First-principles data

[ωB97X-D3(BJ)] MoF6 + SiH4 → Mo(SiH3)F5 + HF (silylation, gas phase): Mo-Si distance (new bond, first product) = 2.53 Å, Mayer bond order of the new Mo-Si bond in the first product = 0.88, partial atomic charge (Hirshfeld) on Mo in product 1 = 0.95 e, H-F distance (new bond, second product) = 0.93 Å, BO_Mayer(H–F) of the new bond in product 2 = 0.97
[ωB97X-D3(BJ)] MoOCl4 + SiHCl3 → MoO(SiCl3)Cl3 + HCl (silylation, gas phase): Mo-Si distance (new bond, first product) = 2.57 Å, Mayer bond order of the new Mo-Si bond in the first product = 0.84, partial atomic charge (Hirshfeld) on Mo in product 1 = 0.70 e, H-Cl distance (new bond, second product) = 1.28 Å, BO_Mayer(H–Cl) of the new bond in product 2 = 0.99